First-principles data

SnMg2Se4 [Fd-3m] (-0.8% biaxial strain in the (001) plane) was studied in PET-OMAD-S+D3(BJ) (machine-learned potential), where its atomic volume equals 23.5 Å3/atom.
ZnLi3Fe8Ge4 [I4/mmm] was studied in r²SCAN (remark: doubtful: it relaxed to a cell whose proportions differ from the given one's by over 8%), where its lowest zone-center optical phonon frequency (negative if imaginary) equals 29.10 cm-1.